Simulation summary

## wurtzite AlSb
GW (G0W0 from PBE) results
calculated band gap: 1.6 eV
experiment: AlSb (cubic, F-43m): band gap 1.62 eV (298 K)